Simulation summary

We ran r²SCAN on HSE06 geometries on Mg on Hf's site next to interstitial Cu in monoclinic HfO2 [P21/c] (charge 0, spin 1/2, about C1 symmetry, nucleus: Hf with 7 O at 2.00 to 2.28 Å, 3.77 Å from the atom with the most spin) (remark: hardly checked against measurements for such a metal; the isotropic part lacks core polarization) and found that its isotropic hyperfine coupling constant of ¹⁷⁷Hf is 3.92 MHz and its ¹⁷⁷Hf dipolar HFC A<sub>dip</sub> (A∥ = A<sub>iso</sub> + 2A_dip) is 0.87 MHz.